DFT results

According to DFT-HSE06, a neutral Pt-site vacancy (next to 3 Ag and 9 Pt) in Pt3Ag (P-6m2) (36-atom cell, Pt-rich) (remark: doubtful: it includes the strain energy of another functional's geometry) has an E_form of 1.58 eV.

According to DFT-HSE06, a neutral O interstitial in NaGaGeO4 (I-4) (35-atom cell, from the pure elements) has an E_form of 1.72 eV.

At the r²SCAN+rVV10 level, a neutral F vacancy in LiTl2FeF6 (Fm-3m) (40-atom cell, from the pure elements) (remark: doubtful: the run may have ended in a false, metastable or unconverged electronic or spin state) shows an E_form of 4.44 eV.

According to DFT-r2SCAN, a neutral Y-site vacancy (site 1 of 2) in Y3Sc2InN6 (P-3m1) (48-atom cell, from the pure elements) has an E_form of 9.39 eV.

According to optB88-vdW, a neutral Se-site vacancy (site 8 of 8) in ordered Hf0.5Zr0.25Ti0.25Se2 (P3m1) (36-atom cell, from the pure elements) (remark: doubtful: it includes the strain energy of another functional's geometry) has an E_form of 3.15 eV.

According to DFT-r2SCAN, neutral Ca on the Al site in CaMg8Al4 (C2/m) (26-atom cell, from the pure elements) has an E_form of 1.09 eV.

According to r²SCAN+rVV10, a neutral H vacancy (site 3 of 3) in MnC6N6H8O2 (C2/m) (46-atom cell, from the pure elements) has an E_form of 2.04 eV.

At the DFT-r2SCAN level, a neutral Pt-site vacancy in FeCo3Pt4 (I4/mmm) (32-atom cell, from the pure elements) shows an E_form of 2.22 eV.

According to DFT-HSE06, a neutral N-site vacancy (site 1 of 4) in ordered Sc0.75In0.25N (Cmmm) (32-atom cell, from the pure elements) (remark: doubtful: it includes the strain energy of another functional's geometry) has an E_form of 2.82 eV.

According to DFT-r2SCAN, a neutral Ir-site vacancy in ZrIrCo4 (F-43m) (24-atom cell, from the pure elements) has an E_form of 2.98 eV.

According to DFT-PBEsol, a neutral Al-site vacancy (site 5 of 6) in Ru4IrNiAl6 (P4mm) (48-atom cell, from the pure elements) has an E_form of 4.59 eV.

At the r²SCAN+SOC level, a neutral Pt interstitial in ordered BaPt3Sn0.5Ge0.5 (C2/m) (30-atom cell, from the pure elements) (remark: doubtful: it includes the strain energy of another functional's geometry) shows an E_form of 0.78 eV.

At the r²SCAN+rVV10 level, a neutral Cr vacancy in CrTi3C2N2 (P4mm) (32-atom cell, from the pure elements) shows an E_form of 2.91 eV.

At the DFT-HSE06 level, a neutral Ga-site vacancy (site 3 of 5) in InGa5AlSb7 (Cm) (28-atom cell, from the pure elements) (remark: doubtful: it includes the strain energy of another functional's geometry) shows an E_form of 2.92 eV.

At the DFT-PBEsol level, a neutral Ag interstitial in Sr2AgCu3P4 (P-4m2) (30-atom cell, from the pure elements) (remark: doubtful: it relaxed to a cell whose proportions differ from the given one's by over 8%) shows an E_form of 2.17 eV.

According to DFT-r2SCAN, neutral Rh on the La site in La3Rh2AgIn3 (P31m) (27-atom cell, from the pure elements) has an E_form of 2.43 eV.

At the DFT-r2SCAN level, neutral Hf on the In site in Sc2HfInC (P4/mmm) (30-atom cell, from the pure elements) shows an E_form of 3.15 eV.

According to r²SCAN+D3(BJ), a neutral In-site vacancy (site 2 of 5) in In5GaSe6 (P3m1) (36-atom cell, from the pure elements) (remark: doubtful) has an E_form of 2.91 eV.

According to DFT-r2SCAN, neutral N on the P site in Ga2Al2N3P (R3m) (32-atom cell, from the pure elements) has an E_form of -1.56 eV.

At the PET-OMAD-S (machine-learned potential) level, neutral Rh on the Si site in Ti2Rh5Si (Pbam) (32-atom cell, from the pure elements) shows an E_form of 2.81 eV.

According to DFT-r2SCAN, neutral H in an interstitial position in SrIrSi (P4/nmm) (24-atom cell, from the pure elements) has an E_form of -0.62 eV.

At the PET-OMAD-S (machine-learned potential) level, a neutral Y-site vacancy (site 1 of 5) in ordered Y3In0.75Al0.25 (P4/mmm) (32-atom cell, from the pure elements) shows an E_form of 1.30 eV.

According to r²SCAN+SOC, a neutral K-site vacancy (site 1 of 2) in K3HfTa2O9 (P-3m1) (45-atom cell, from the pure elements) (remark: doubtful: it includes the strain energy of another functional's geometry) has an E_form of 5.18 eV.

According to DFT-PBEsol, neutral Co on the Si site (next to 7 Co and 3 Ni) in Co3NiSi2 (Pmn21) (24-atom cell, from the pure elements) has an E_form of 2.31 eV.

At the DFT-PBEsol level, neutral Nb on the Fe site in NbFe2 (Fd-3m) (24-atom cell, Fe-rich) shows an E_form of 1.64 eV.

According to r²SCAN+D3(BJ), a neutral Al vacancy (site 2 of 2) in Y4Al2O9 (P21/c) (60-atom cell, from the pure elements) has an E_form of 12.61 eV.

At the DFT-PBEsol level, neutral O in an interstitial position in Ti3CS (Cmcm) (30-atom cell, from the pure elements) shows an E_form of -2.98 eV.

At the DFT-r2SCAN level, a neutral Y-site vacancy (next to 3 As, 1 S and 2 Te) in Y6As3TeS2 (C2/m) (36-atom cell, from the pure elements) shows an E_form of 2.28 eV.

At the MACE-MPA-0 (machine-learned potential) level, a neutral Pt-site vacancy in BaRhPtIn2 (P4/nmm) (30-atom cell, from the pure elements) shows an E_form of 1.64 eV.

At the MACE-MPA-0 (machine-learned potential) level, a neutral Tl vacancy in Tl2ZnSiTe4 (I-42m) (32-atom cell, from the pure elements) shows an E_form of 0.74 eV.

At the GAM level, neutral W on the Co site in Sr2CoWO6 (P21/c) (40-atom cell, from the pure elements) (remark: doubtful: it includes the strain energy of another functional's geometry) shows an E_form of 0.28 eV.

According to DFT-PBEsol, a neutral Si-site vacancy (4-fold site) in Ca2TaIr4Si3 (P-4m2) (30-atom cell, from the pure elements) has an E_form of 3.06 eV.